Computed values

Q: What does r2SCAN give for an O atom (bonded to 1 In and 2 Ga; 2.19 Å from the defect) at interstitial H (charge +1; as a hydroxyl; nearest metals Ga at 2.5 Å, In at 2.6 Å, Ga at 2.6 Å, In at 2.6 Å and Ga at 2.7 Å) in amorphous InGaO_x (In/Ga = 1/5) (remark: not checked against measurements; a learned potential made the glass; without the cell's charged background, about 0.2 eV higher per unit of positive charge; with the core hole its sign may differ)?
A: The initial-state ΔBE(O 1s) vs. the O mean in the defect-free film is 0.34 eV and the change in the atom's initial-state O 1s binding energy on introducing the defect is 0.19 eV.